PBEsol predicts that CoCu5 (space group P4/mmm, no. 123) (+2.25% [001] uniaxial strain, lateral dimensions fixed) (remark: without LO-TO splitting) has a highest optical phonon frequency at Γ of 253 cm-1.